DFT results

- tetragonal-phase (P4mm) PbTiO3 (001) capacitor with a SrO-ended SrRuO3(001) lower electrode and a SrO-ended SrMoO3(001) upper electrode, shorted, 17 cation planes thick, ending in TiO2, cubic perovskite SrRuO3 and cubic perovskite SrMoO3 strained to fit the film, abrupt single-domain model, polarized away from the top interface, planes counted from the interface that the polarization points away from: r2SCAN+rVV10 (remark: not checked against measurements) out-of-plane polar cation-anion offset in cation plane 1 0.29 Å, out-of-plane polar cation-anion offset in cation plane 2 0.33 Å, out-of-plane polar cation-anion offset in cation plane 3 0.26 Å, out-of-plane polar cation-anion offset in cation plane 4 0.33 Å, out-of-plane polar cation-anion offset in cation plane 5 0.26 Å, out-of-plane polar cation-anion offset in cation plane 6 0.33 Å